First-principles data

| compound | space group | theory | result |
|---|---|---|---|
| CaRu2Si2 | Fddd | r2SCAN meta-GGA | theoretical Eg 0.00 eV |
| KSb2F7 | P21/c | r2SCAN+rVV10 | E_hull 0.0 meV per atom; cohesive energy per atom 3.96 eV/atom; ρ_calc 4.34 g/cc; spin-orbit-corrected formation energy per atom -2.675 eV/atom |
| NaAgGeF₆ | P3̄1c, trigonal | r2SCAN meta-GGA | shortest Ge–F distance 1.81 angstrom; shortest Na–F distance 2.29 angstrom; shortest Ag–F distance 2.47 angstrom |
| Hf₃Zr₂NbN₆ | C2/m, monoclinic | r2SCAN meta-GGA | ρ × λ (worst axis) 14.1 ×10⁻¹⁶ Ω m² |